Simulation summary

Within r²SCAN with HSE06's shift, a-AlBSiO$_x$ (Al:B:Si = 37:33:30) (remark: a learned potential made the glass) is found to have a calculated optical gap E$_{opt}$ from Tauc extrapolation of 6.907 eV and a n(633 nm) of 1.511.
Within r²SCAN with HSE06's shift, a-Ge–S (46 at.% Ge and 54 at.% S) (remark: a learned potential made the glass; this method failed a lab check: Tauc gap, between like materials) is found to have a calculated optical gap E$_{opt}$ from Tauc extrapolation of 1.208 eV.
Within r²SCAN with HSE06's shift, amorphous Si33Se57Te10 (remark: a learned potential made the glass; this method failed a lab check: Tauc gap, between like materials) is found to have a calculated optical gap E$_{opt}$ from Tauc extrapolation of 2.272 eV.
Within r²SCAN with HSE06's shift, a-TaHfO$_x$ (Ta:Hf = 60:40) (remark: a learned potential made the glass) is found to have a calculated optical gap E$_{opt}$ from Tauc extrapolation of 4.648 eV and a n(633 nm) of 2.117.